Simulation summary

crystal & symmetry & system & theory & remark & result \\
\hline
Hg$_5$Zn$_2$Se$_7$ & #1 & S replacing Se (S$_\text{Se}$) (site 2 of 4), 1 in 14 & mBEEF & doubtful: it includes the strain energy of another functional's geometry & energy of substitution 0.0 eV \\
M'-LuTaO4 & P2/c & Na substituting for Lu, 1 in 4 & PBEsol & - & net spin magnetisation per cell 1.987 μB; maximum atom-resolved spin moment 0.345 μB \\
Mg$_3$ZrTa$_2$Zn$_3$Sn$_3$ & #2 & - & HSE06 & - & average volume per atom 19 Å³ per atom \\
Ba3CuIn & C2/m & (010) surface, 8.6 Å film & PBEsol & - & electronic density of states near the Fermi level (within about 0.2 eV) 1.150 states/eV per atom \\